Computed values

crystal & symmetry & case & method & remark & result \\
\hline
CH3NCH2(a) → CH2NCH2(a) + H(a) on NiSi(111)-Ni/Si & - & - & harmonic transition-state theory on rev-vdW-DF2 & this method missed its lab check on barriers & log10 of the forward rate constant in s⁻¹ (200 °C) 2.6; log10 of the forward rate constant in s⁻¹ (300 °C) 4.4; log10 of the forward rate constant in s⁻¹ (400 °C) 5.6; log10 of the backward rate constant in s⁻¹ (300 °C, per site at unit coverages) 3.1; log10 of the reaction probability per collision from the gas (300 °C) 0.0 \\
gas-phase electron-impact dissociative ionization e + SiF3O → SiF3⁺ + O + 2e & - & - & B2GP-PLYP-D3(BJ)//ωB97X-D3(BJ) & not checked against measurements & thermochemical threshold energy at 0 K 13.96 eV \\
alpha-Ge & - & F interstitial defect (F_{i}), charge-state-specific ground-state geometry & DD-r2SCAN & - & relaxation volume (charge -1, Fermi level at the valence band top) 6.2 Å³; relaxation volume (charge -1, Fermi level at the conduction band bottom) -1.5 Å³; slope of the formation energy with tensile biaxial strain in the (001) plane (charge -1, Fermi level at the valence band top) -37 meV/%; slope of the formation energy with tensile strain under uniaxial stress along [110] (charge -1, Fermi level at the valence band top) -18 meV/% \\
hydroxylated anatase TiO2(001) at a terminal OH coverage of 4.7 nm⁻² & - & C atom (bonded to 3 H and C; 2.1 Å above the adsorbate-free surface's top heavy atom) of intact adsorbed iPrOH, adsorbed at an areal density of 0.78/nm² & HSE06 ΔSCF on r2SCAN+rVV10 geometries & the real surface's full reconstruction is left out & core-level C 1s binding energy (from the vacuum level of the adsorbate-free surface, calibrated to one measured line) 290.73 eV \\
Mo(110)/monoclinic HfO2(010)/Mo(110) with an excess of 5.6 O atoms nm⁻² & - & O atom (bonded to 1 Hf at 2.08 Å and 3 Mo at 2.11 to 2.34 Å; 1.4 Å outside the electrode's outer plane) in a stack & PBEsol ΔSCF on r2SCAN geometries & atoms' shifts narrowly missed their lab check; one small model of the interface; the shift's zero is unsure by a few tenths of an eV & core-level O 1s binding-energy shift (relative to the mean line 3 to 5.5 Å from the metal in the monoclinic HfO2(010)) -0.06 eV; initial-state part of the O 1s shift (relative to the mean line 3 to 5.5 Å from the metal in the monoclinic HfO2(010)) 0.72 eV; final-state (screening) part of the O 1s shift (relative to the mean line 3 to 5.5 Å from the metal in the monoclinic HfO2(010)) -0.78 eV \\
zinc-blende AlP & F-43m & interstitial Co & r2SCAN with HSE06 band edges & a lower state may be missing; such peaks were too low in GaN & emission peak if radiative (hole capture at charge 0) 1.43 eV \\
a-In–Ga–Zn–O with cation ratio In:Ga:Zn = 1:3:6 & - & O atom (bonded to 1 Ga and 2 Zn; 2.85 Å from the defect) at an O vacancy holding one H (charge -1; as H on metal; the missing O was bonded to 1 Ga and 2 Zn; nearest metals Ga at 1.5 Å, Zn at 1.7 Å, Zn at 1.8 Å, Zn at 2.7 Å and Ga at 3.3 Å) & HSE06 on r2SCAN geometries & such values missed their lab check; a learned potential made the glass; metals trap two of the electrons, and in HSE06 such forms are almost never as stable as charge +1 & quadrupole coupling C_Q of ¹⁷O 4.39 MHz \\
Mo adatom on a free-standing graphene monolayer with one missing C atom & - & - & rev-vdW-DF2 on r2SCAN+rVV10 geometries & the same calculation in r2SCAN+rVV10 missed its lab check & binding energy (at its deepest site, against the free atom, positive if bound) 7.60 eV; energy relative to the free atom (at the transition state for passing through) -3.37 eV; energy relative to an adatom on the pristine sheet (at its deepest site) -7.25 eV; energy relative to an adatom on the pristine sheet (at the transition state for passing through) -3.01 eV \\